DFT results

Calculations on interstitial H in ZnInGaO4 (R3m) (ordered model, charge +1, no free-carrier scattering, 1e20 defects/cm³) with PBEsol (partly with r2SCAN force constants) + T-matrix and Boltzmann transport (remark: the same calculation in r2SCAN missed its lab check on dopants that give free carriers; the defect's scattering is probably a little low; the real, disordered material conducts heat much less well; rough, as an atom is too loosely held to be harmonic) yield an average rate of phonon scattering by defects at 0.5 THz of 0.13 ns⁻¹, an average rate of phonon scattering by defects at 1 THz of 2.2 ns⁻¹, an average rate of phonon scattering by defects at 1.5 THz of 24 ns⁻¹, an average rate of phonon scattering by defects at 2 THz of 120 ns⁻¹, an average rate of phonon scattering by defects at 3 THz of 71 ns⁻¹ and an average rate of phonon scattering by defects at 4 THz of 58 ns⁻¹.

Calculations on a Pd_{C} center in zinc blende SiC (+2 charge state, 1 × 10²⁰ defects per cm³, excluding phonon scattering by free carriers) with HSE06 (partly with r2SCAN force constants) + T-matrix and Boltzmann transport (remark: the same calculation in r2SCAN missed its lab check on dopants that give free carriers; the defect's scattering is probably a little low; from a small supercell, whose images affect the defect strongly) yield an average rate of phonon scattering by defects at 2 THz of 110 ns⁻¹, an average rate of phonon scattering by defects at 3 THz of 14 ns⁻¹, an average rate of phonon scattering by defects at 4 THz of 11 ns⁻¹, an average rate of phonon scattering by defects at 6 THz of 31 ns⁻¹, an average rate of phonon scattering by defects at 8 THz of 100 ns⁻¹ and an average rate of phonon scattering by defects at 12 THz of 130 ns⁻¹.

With PBEsol (partly with r2SCAN force constants) + T-matrix and Boltzmann transport, we obtain for Si on As's site in zinc-blende AlAs (F-43m) (charge -1, no free-carrier scattering, 1e20 defects/cm³) (remark: the same calculation in r2SCAN missed its lab check on dopants that give free carriers; the defect's scattering is probably a little low) an average rate of phonon scattering by defects at 0.5 THz of 0.010 ns⁻¹, an average rate of phonon scattering by defects at 1 THz of 0.17 ns⁻¹, an average rate of phonon scattering by defects at 1.5 THz of 0.92 ns⁻¹, an average rate of phonon scattering by defects at 2 THz of 3.7 ns⁻¹, an average rate of phonon scattering by defects at 3 THz of 22 ns⁻¹ and an average rate of phonon scattering by defects at 4 THz of 32 ns⁻¹.

Calculations on Mg on B's site in BN (F-43m) (charge -1, no free-carrier scattering, 1e20 defects/cm³) with PBEsol (partly with r2SCAN force constants) + T-matrix and Boltzmann transport (remark: the same calculation in r2SCAN missed its lab check on dopants that give free carriers; the defect's scattering is probably a little low) yield an average rate of phonon scattering by defects at 3 THz of 0.23 ns⁻¹, an average rate of phonon scattering by defects at 4 THz of 0.84 ns⁻¹, an average rate of phonon scattering by defects at 6 THz of 8.5 ns⁻¹, an average rate of phonon scattering by defects at 8 THz of 130 ns⁻¹, an average rate of phonon scattering by defects at 12 THz of 130 ns⁻¹ and an average rate of phonon scattering by defects at 16 THz of 110 ns⁻¹.

With r2SCAN + T-matrix and Boltzmann transport, we obtain for a Co_{Si} center in c-Si (charge state q = 0, spin S = 1/2, defect density 1×10²⁰ cm⁻³) (remark: this method missed its lab check; leaves out scattering by the defect's spin or reorientation; rough, as its electronic state depends on the k-points) an average rate of phonon scattering by defects at 1 THz of 9.5 ns⁻¹, an average rate of phonon scattering by defects at 1.5 THz of 290 ns⁻¹, an average rate of phonon scattering by defects at 2 THz of 430 ns⁻¹, an average rate of phonon scattering by defects at 3 THz of 100 ns⁻¹, an average rate of phonon scattering by defects at 4 THz of 140 ns⁻¹ and an average rate of phonon scattering by defects at 6 THz of 120 ns⁻¹.

Calculations on a Sb_{In} center in zinc blende InP (F-43m) (defect charge +1, spin moment 1 μB, 1×10²⁰ defects per cm³, phonon-electron scattering not included) with PBEsol (partly with r2SCAN force constants) + T-matrix and Boltzmann transport (remark: the same calculation in r2SCAN missed its lab check on dopants that give free carriers; the defect's scattering is probably a little low; leaves out scattering by the defect's spin or reorientation; from a small supercell, whose images affect the defect strongly) yield an average rate of phonon scattering by defects at 0.5 THz of 0.21 ns⁻¹, an average rate of phonon scattering by defects at 1 THz of 6.8 ns⁻¹, an average rate of phonon scattering by defects at 1.5 THz of 73 ns⁻¹, an average rate of phonon scattering by defects at 2 THz of 31 ns⁻¹ and an average rate of phonon scattering by defects at 3 THz of 4.3 ns⁻¹.

Calculations on a Zr_{Ge} center in zinc blende Ge0.5Si0.5 (ordered cell, q = 0, Zr relaxed off-site, n_def = 1e20 cm⁻³) with PBEsol (partly with r2SCAN force constants) + T-matrix and Boltzmann transport (remark: the same calculation in r2SCAN missed its lab check; from a small supercell, whose images affect the defect strongly; the real, disordered material conducts heat much less well) yield an average rate of phonon scattering by defects at 0.5 THz of 0.057 ns⁻¹, an average rate of phonon scattering by defects at 1 THz of 1.0 ns⁻¹, an average rate of phonon scattering by defects at 1.5 THz of 7.5 ns⁻¹, an average rate of phonon scattering by defects at 2 THz of 90 ns⁻¹, an average rate of phonon scattering by defects at 3 THz of 92 ns⁻¹ and an average rate of phonon scattering by defects at 4 THz of 76 ns⁻¹.

Calculations on a Mn_{Ga} center in wurtzite GaN (1×10^20 uncharged defects per cm³, each with 4 unpaired electrons) with HSE06 (partly with r2SCAN force constants) + T-matrix and Boltzmann transport (remark: the same calculation in r2SCAN missed its lab check; leaves out scattering by the defect's spin or reorientation; from a small supercell, whose images affect the defect strongly) yield an average rate of phonon scattering by defects at 1 THz of 0.71 ns⁻¹, an average rate of phonon scattering by defects at 1.5 THz of 4.2 ns⁻¹, an average rate of phonon scattering by defects at 2 THz of 17 ns⁻¹, an average rate of phonon scattering by defects at 3 THz of 79 ns⁻¹, an average rate of phonon scattering by defects at 4 THz of 75 ns⁻¹ and an average rate of phonon scattering by defects at 6 THz of 32 ns⁻¹.

With r2SCAN + T-matrix and Boltzmann transport, we obtain for Zr on Ga's site in alpha-Ga2O3 (R-3c) (charge +1, no free-carrier scattering, 1e20 defects/cm³) (remark: this method missed its lab check on dopants that give free carriers; the defect's scattering is probably a little low) an average rate of phonon scattering by defects at 1.5 THz of 0.48 ns⁻¹, an average rate of phonon scattering by defects at 2 THz of 1.8 ns⁻¹, an average rate of phonon scattering by defects at 3 THz of 27 ns⁻¹, an average rate of phonon scattering by defects at 4 THz of 78 ns⁻¹, an average rate of phonon scattering by defects at 6 THz of 36 ns⁻¹ and an average rate of phonon scattering by defects at 8 THz of 86 ns⁻¹.

Calculations on a Cr_{i} center in c-BAs (neutral, defect concentration 1 × 10²⁰ cm⁻³) with HSE06 (partly with r2SCAN force constants) + T-matrix and Boltzmann transport (remark: the same calculation in r2SCAN missed its lab check; from a small supercell, whose images affect the defect strongly) yield an average rate of phonon scattering by defects at 1.5 THz of 0.45 ns⁻¹, an average rate of phonon scattering by defects at 2 THz of 1.7 ns⁻¹, an average rate of phonon scattering by defects at 3 THz of 17 ns⁻¹, an average rate of phonon scattering by defects at 4 THz of 140 ns⁻¹, an average rate of phonon scattering by defects at 6 THz of 120 ns⁻¹ and an average rate of phonon scattering by defects at 8 THz of 93 ns⁻¹.

Calculations on a N_{C} center in cubic C (Fd-3m) (charge state q = 0, spin S = 1/2, defect density 1×10²⁰ cm⁻³) with HSE06 (partly with r2SCAN force constants) + T-matrix and Boltzmann transport (remark: the same calculation in r2SCAN missed its lab check; leaves out scattering by the defect's spin or reorientation; from a small supercell, whose images affect the defect strongly) yield an average rate of phonon scattering by defects at 4 THz of 0.095 ns⁻¹, an average rate of phonon scattering by defects at 6 THz of 0.53 ns⁻¹, an average rate of phonon scattering by defects at 8 THz of 2.0 ns⁻¹, an average rate of phonon scattering by defects at 12 THz of 17 ns⁻¹, an average rate of phonon scattering by defects at 16 THz of 76 ns⁻¹ and an average rate of phonon scattering by defects at 24 THz of 64 ns⁻¹.

With HSE06 (partly with r2SCAN force constants) + T-matrix and Boltzmann transport, we obtain for a C_{Ga} center in zinc blende GaP (F-43m) (+1 charge state, 1 × 10²⁰ defects per cm³, excluding phonon scattering by free carriers) (remark: the same calculation in r2SCAN missed its lab check on dopants that give free carriers; the defect's scattering is probably a little low) an average rate of phonon scattering by defects at 0.5 THz of 0.0096 ns⁻¹, an average rate of phonon scattering by defects at 1 THz of 0.17 ns⁻¹, an average rate of phonon scattering by defects at 1.5 THz of 1.1 ns⁻¹, an average rate of phonon scattering by defects at 2 THz of 4.7 ns⁻¹ and an average rate of phonon scattering by defects at 3 THz of 35 ns⁻¹.